| formula | space group | case | functional | remark | mean electron mass [electron masses] |
|---|---|---|---|---|---|
| GeLiO<sub>5</sub>Ta | C2/c, no. 15 | -1.2% uniaxial strain along [010] | DFT (PBEsol) | - | 1.03 |
| Mo<sub>2</sub>O<sub>12</sub>TeW | P4, no. 75 | - | r2SCAN meta-GGA | doubtful | 0.26 |
| Ca<sub>3</sub>ZrSn<sub>2</sub>O<sub>9</sub> (calcium zirconium tin oxide) | Cmmm, no. 65 | on the lattice of Pb3ZrSn2O9 | r2SCAN meta-GGA | - | 0.32 |
| half-Heusler FeNbSb | - | - | LDA (VWN) | - | 0.31 |